At the DFT-r2SCAN level, an α-In2Se3-type monolayer of Ga2S3 (at -4% biaxial strain, uniform polarization reversal at fixed lattice) (remark: not checked against measurements) shows a switching barrier of 142.73 meV per 5-atom cell. According to RPA@PBEsol on r2SCAN+rVV10 geometries, an α-In2Se3-type monolayer of In2S3 (at +1% biaxial strain, uniform polarization reversal at fixed lattice) (remark: not checked against measurements; not at this method's own saddle) has a switching barrier of 32.94 meV per 5-atom cell.